Calculated properties

Compound & Symmetry & Functional & Result & measured \\
\hline
Lu2I3Cl3 & R32 & HSE & calculated energy band gap 4.38 eV & - \\
AgMo$_{2}$O$_{6}$ (silver molybdenum oxide) & P4/mmm, no. 123 & r²SCAN & formation enthalpy -1.76 eV per atom & - \\
LiPO3 & P4122 & r²SCAN & formation enthalpy -2.43 eV per atom & LiPO3 (monoclinic, P2/c): formation enthalpy -1254.8 kJ/mol (298 K) \\
In$_{2}$HfI$_{6}$ (indium hafnium iodide) & P2$_{1}$/c, no. 14 & r2SCAN+rVV10 & density 5.55 g/cm³; energy above the lowest-energy combination of other phases -22 meV per atom; cohesion energy 3.12 eV per atom & - \\